bare Mo(110) slab, surface Mo atom (bonded to 10 Mo, and to N of the adsorbate; 0.1 Å above the adsorbate-free surface's top heavy atom) beside intact adsorbed NF3, 0.89 nm⁻² coverage
functional: PBEsol ΔSCF on r²SCAN+rVV10 geometries
remark: its lab check passed, but had no case like this; at best metastable, as a reacted form is lower
Mo 3d5/2 XPS peak position on a Fermi-referenced binding-energy scale calibrated with one measured line: 227.69 eV
ΔBE(Mo 3d5/2) vs. the substrate peak: -0.21 eV